With r2SCAN+rVV10, we obtain for the etch step (*O)SiF3 + HF(g) → *OH + SiF4(g) (HF breaking the last Si-O back bond; once the site has reacted with 1 HF) on amorphous SiO2 with an OH coverage of 4.1 nm⁻² (bonded neighbors of one Si in the initial state: F (1.56 Å), F (1.57 Å), F (1.57 Å), O (1.59 Å), lateral cell area 1.45 nm²) (remark: one patch of a glass that a learned potential made; one site of one small amorphous model; the surface is metastable, as it has a lower form) a zero-point correction to the adsorption energy before reaction of 0.08 eV and a zero-point correction to the reaction energy (from the separated reactants to the separated products) of 0.06 eV.
With r2SCAN+rVV10, we obtain for the reaction O-H* + MgCp2 → O-Mg(C5H5)* + CpH (first ligand exchange) on Si(100)-2×1 slab with one OH on every dimer atom on one side of the row and one H on every dimer atom on the other (lateral cell size 1.18 nm²) (remark: a ligand has slipped in that state) a zero-point correction to the adsorption energy before reaction of -0.01 eV.